First-principles data

DFT-HSE06 gives Li on the Ga site in monoclinic gallium oxide (charge -1, spin 1/2, on the Ga site with 4 O at a mean 1.84 Å, about Cs symmetry, nucleus: Ga with 6 O at 1.84 to 2.13 Å, 4.3 Å from the atom with the most spin, mean of 2 alike) (remark: the isotropic part lacks core polarization) a smallest-magnitude principal value of the ⁶⁹Ga hyperfine tensor of -2.81 MHz, an intermediate-magnitude principal value of the ⁶⁹Ga hyperfine tensor of -3.33 MHz and a ⁶⁹Ga principal hyperfine coupling constant (largest in magnitude) of -3.60 MHz.